Simulation summary

Zr2VCo3 in R-3m was studied in DFT (r2SCAN), where its DOS within ~0.4 eV of E<sub>F</sub> equals 0.899 states/eV per atom, its VRH shear modulus G equals 83.21 GPa, its VRH Young's modulus equals 217.4 GPa, its c<sub>11</sub> equals 335.9 GPa, its c<sub>12</sub> equals 91.83 GPa and its c<sub>13</sub> equals 124.8 GPa.

Within r2SCAN+SOC, a substitutional magnesium impurity at the zinc site (MgZn) in Al<sub>6</sub>Zn<sub>2</sub>Fe in P31m, No. 157 (substituted fraction x = 1/12) is found to have a DOS within ~0.4 eV of E<sub>F</sub> of 0.392 states/eV per atom.

A substitutional palladium impurity at the silicon site (PdSi) in Heusler Co<sub>2</sub>MnSi in Fm-3m, No. 225 (substituted fraction x = 1/8) was studied in MS-PBEl, where its DOS within ~0.4 eV of E<sub>F</sub> equals 0.427 states/eV per atom, its spin polarization P close to the Fermi level equals 37.78 %, its total magnetization of the cell equals 41.68 μB and its highest spin moment of any atom equals 3.173 μB.

AlPtW<sub>5</sub>Ti in Pmm2, No. 25 was studied in rev-vdW-DF2, where its DOS within ~0.4 eV of E<sub>F</sub> equals 0.888 states/eV per atom.

Within r2SCAN+rVV10, a neutral nickel interstitial (Ni<sub>i</sub>) in Ni<sub>5</sub>MnP in P4/mmm, No. 123 (simulation box of 28 atoms) (remark: doubtful) is found to have a DOS within ~0.4 eV of E<sub>F</sub> of 0.609 states/eV per atom, a spin polarization P close to the Fermi level of 10.98 %, a total magnetization of the cell of 17.35 μB and a highest spin moment of any atom of 3.814 μB.

Within HISS, Nb<sub>2</sub>Ta<sub>3</sub>C<sub>5</sub> in Immm, No. 71 is found to have a DOS within ~0.4 eV of E<sub>F</sub> of 0.272 states/eV per atom.

A neutral hafnium-site vacancy (VHf) (site 5 of 5) in NbHf<sub>5</sub>TiC<sub>7</sub> in Cm, No. 8 (simulation box of 42 atoms) was studied in HSE03, where its DOS within ~0.4 eV of E<sub>F</sub> equals 0.294 states/eV per atom.

A substitutional antimony impurity at the tin site (SbSn) in SnIn<sub>4</sub>Ag<sub>3</sub> in P3m1, No. 156 (substituted fraction x = 1/4) was studied in DFT (PBEsol), where its DOS within ~0.4 eV of E<sub>F</sub> equals 0.378 states/eV per atom.

Within r2SCAN+D4, Au<sub>4</sub>Mg<sub>6</sub>Ba in P-6m2, No. 187 is found to have a DOS within ~0.4 eV of E<sub>F</sub> of 0.465 states/eV per atom.

Within hybrid DFT (HSE06), a substitutional gallium impurity at the titanium site (GaTi) in L12 Pd<sub>3</sub>Ti (substituted fraction x = 1/8) (remark: doubtful) is found to have a DOS within ~0.4 eV of E<sub>F</sub> of 0.142 states/eV per atom.

Within r2SCAN+rVV10, a neutral Ti-on-Te antisite (next to 2 Ni and 2 Ti) in TiNi2Te3 in P21/m (24-atom cell) is found to have a DOS within ~0.4 eV of E<sub>F</sub> of 0.764 states/eV per atom.

A substitutional mercury impurity at the gold site (HgAu) in ZnAu<sub>2</sub>Mg<sub>3</sub> in P4/mmm, No. 123 (substituted fraction x = 1/16) was studied in DFT (r2SCAN), where its DOS within ~0.4 eV of E<sub>F</sub> equals 0.283 states/eV per atom.

A substitutional potassium impurity at the barium site (KBa) (10-fold site) in IrBaO<sub>3</sub> in C2/c, No. 15 (substituted fraction x = 1/6) was studied in vdW-DF2, where its DOS within ~0.4 eV of E<sub>F</sub> equals 0.642 states/eV per atom.

A substitutional magnesium impurity at the scandium site (MgSc) in InTi<sub>2</sub>ScC in P2/m, No. 10 (substituted fraction x = 1/6) was studied in r2SCAN-L, where its DOS within ~0.4 eV of E<sub>F</sub> equals 0.674 states/eV per atom.

Within r2SCAN+SOC, a substitutional tantalum impurity at the niobium site (TaNb) in L12 Ru<sub>3</sub>Nb in Pm-3m, No. 221 (substituted fraction x = 1/8) is found to have a DOS within ~0.4 eV of E<sub>F</sub> of 1.056 states/eV per atom.

A neutral bismuth-on-gold antisite (BiAu) (site 2 of 2) in BiIn<sub>10</sub>Au<sub>4</sub> in P-1, No. 2 (simulation box of 30 atoms) was studied in DFT (r2SCAN), where its DOS within ~0.4 eV of E<sub>F</sub> equals 0.358 states/eV per atom.

Within AM05, AlLa<sub>3</sub>O in Pm-3m, No. 221 is found to have a DOS within ~0.4 eV of E<sub>F</sub> of 0.705 states/eV per atom.

Within r2SCAN+rVV10, cubic FeSrO<sub>3</sub> (remark: doubtful) is found to have a DOS within ~0.4 eV of E<sub>F</sub> of 0.154 states/eV per atom and a spin polarization P close to the Fermi level of -0.93 %.

Within hybrid DFT (HSE06), Cd substituting for In in Mg2RuIn in P63/mmc (1 in 8) is found to have a DOS within ~0.4 eV of E<sub>F</sub> of 0.401 states/eV per atom.

Within DFT (r2SCAN), a substitutional tin impurity at the indium site (SnIn) in In<sub>2</sub>Ni<sub>6</sub>N in Fm-3m, No. 225 (substituted fraction x = 1/8) is found to have a DOS within ~0.4 eV of E<sub>F</sub> of 0.577 states/eV per atom.

Ni<sub>5</sub>Pt<sub>2</sub>Co<sub>2</sub>Mn<sub>3</sub> in Pm, No. 6 was studied in DFT (r2SCAN), where its DOS within ~0.4 eV of E<sub>F</sub> equals 0.613 states/eV per atom, its spin polarization P close to the Fermi level equals -39.62 % and its highest spin moment of any atom equals 3.784 μB.

Within DFT (PBEsol), Fe substituting for Rh (site 4 of 5) in Ru7Rh5 in P3m1 (20% Fe) is found to have a DOS within ~0.4 eV of E<sub>F</sub> of 1.019 states/eV per atom, a spin polarization P close to the Fermi level of 1.98 %, a total magnetization of the cell of 1.385 μB and a highest spin moment of any atom of 1.717 μB.

NbO in Pm-3m was studied in hybrid DFT (HSE06), where its DOS within ~0.4 eV of E<sub>F</sub> equals 0.262 states/eV per atom.

Ca2AgIn8 in P4/mmm was studied in DFT (PBEsol), where its DOS within ~0.4 eV of E<sub>F</sub> equals 0.423 states/eV per atom.

A substitutional barium impurity at the calcium site (BaCa) in Ni<sub>3</sub>PtCa<sub>2</sub> in R-3m, No. 166 (substituted fraction x = 1/8) was studied in MS-B86bl, where its DOS within ~0.4 eV of E<sub>F</sub> equals 0.761 states/eV per atom.

A neutral hafnium-site vacancy (VHf) in Zr<sub>3</sub>HfSb<sub>2</sub>P<sub>2</sub> in P3m1, No. 156 (simulation box of 32 atoms) was studied in rev-vdW-DF2, where its DOS within ~0.4 eV of E<sub>F</sub> equals 0.466 states/eV per atom.

Within optB86b-vdW, a substitutional gallium impurity at the germanium site (GaGe) (4-fold site) in SnPd<sub>4</sub>Ca<sub>2</sub>Ge<sub>3</sub> in C222, No. 21 (substituted fraction x = 1/9) is found to have a DOS within ~0.4 eV of E<sub>F</sub> of 0.471 states/eV per atom.

Within hybrid DFT (HSE06), MoZrTi<sub>2</sub>Se<sub>8</sub> in C2/m, No. 12 is found to have a DOS within ~0.4 eV of E<sub>F</sub> of 0.188 states/eV per atom, a spin polarization P close to the Fermi level of 65.59 % and a highest spin moment of any atom of 1.772 μB.

Within DFT (PBEsol), a neutral palladium-site vacancy (VPd) in Zn<sub>6</sub>PdCo in P4/mmm, No. 123 (simulation box of 32 atoms) is found to have a DOS within ~0.4 eV of E<sub>F</sub> of 0.506 states/eV per atom.

A substitutional gold impurity at the molybdenum site (AuMo) in IrMo<sub>3</sub> in Pm-3n, No. 223 (substituted fraction x = 1/24) was studied in DFT (r2SCAN), where its DOS within ~0.4 eV of E<sub>F</sub> equals 0.883 states/eV per atom.

Within BEEF-vdW, a substitutional platinum impurity at the iridium site (PtIr) in ZnNi<sub>8</sub>Ir<sub>2</sub> in C2/m, No. 12 (substituted fraction x = 1/6) is found to have a DOS within ~0.4 eV of E<sub>F</sub> of 1.569 states/eV per atom.

Within hybrid DFT (HSE06), GaMo<sub>2</sub>C MAX phase is found to have a DOS within ~0.4 eV of E<sub>F</sub> of 0.434 states/eV per atom.